Crystal	Space group	Functional	Remark	Result
Ga3Al3As4P2	No. 8	PBEsol	-	mean separation ⟨d⟩ between arsenic and its 4 closest neighbors 2.444 Å; mean separation ⟨d⟩ between phosphorus and its 4 closest neighbors 2.386 Å
Cd2As3P	C2	PBEsol	-	mean separation ⟨d⟩ between arsenic and its 4 closest neighbors 2.554 Å; mean separation ⟨d⟩ between phosphorus and its 4 closest neighbors 2.454 Å
Li6AsPO8	Pm	PBEsol	doubtful	mean separation ⟨d⟩ between arsenic and its 4 closest neighbors 1.714 Å
Al3Ga4InSbAs7	No. 6	PBEsol	-	mean separation ⟨d⟩ between arsenic and its 4 closest neighbors 2.488 Å; mean separation ⟨d⟩ between antimony and its 4 closest neighbors 2.617 Å
PdAsP	No. 9	LDA	-	mean separation ⟨d⟩ between arsenic and its 4 closest neighbors 2.373 Å; mean separation ⟨d⟩ between phosphorus and its 4 closest neighbors 2.316 Å
Ga5N2PAs2	No. 8	PBE	-	mean separation ⟨d⟩ between arsenic and its 4 closest neighbors 2.434 Å
Ga3In3As2PSb3	No. 6	PBEsol	-	mean separation ⟨d⟩ between arsenic and its 4 closest neighbors 2.583 Å; mean separation ⟨d⟩ between phosphorus and its 4 closest neighbors 2.501 Å
In2Ga3AlSb4As2	Cm	PBEsol	-	mean separation ⟨d⟩ between arsenic and its 4 closest neighbors 2.545 Å; mean separation ⟨d⟩ between antimony and its 4 closest neighbors 2.701 Å
CDA	No. 11	r2SCAN	-	mean separation ⟨d⟩ between arsenic and its 4 closest neighbors 1.693 Å
GaInAsP	No. 24	PBEsol	-	mean separation ⟨d⟩ between arsenic and its 4 closest neighbors 2.539 Å
GaIn3PSbAs2	No. 6	PBEsol	-	mean separation ⟨d⟩ between arsenic and its 4 closest neighbors 2.586 Å; mean separation ⟨d⟩ between antimony and its 4 closest neighbors 2.740 Å
Al6P2Sb3As	Cm	r2SCAN	-	mean separation ⟨d⟩ between arsenic and its 4 closest neighbors 2.488 Å; mean separation ⟨d⟩ between antimony and its 4 closest neighbors 2.640 Å